Calculated properties

Formula  Theory  Remark  Result
an adatom of Ga on free-standing monolayer 2H-MoTe2  HSE06 hybrid DFT  a charge is only barely stable  preferred charge state when the Fermi level lies at the middle of the band gap 1 e; highest stable charge state 1 e; minimum stable defect charge q_min -1 e
Ga_ad on free-standing ML 2H-MoS2  dielectric-dependent range-separated hybrid r2SCAN  -  preferred charge state when the Fermi level lies at the middle of the band gap 1 e; highest stable charge state 1 e; minimum stable defect charge q_min 0.00 e
Se-substitutional Ti in freestanding ML InSe  r2SCAN+rVV10  -  preferred charge state when the Fermi level lies at the middle of the band gap 0.00 e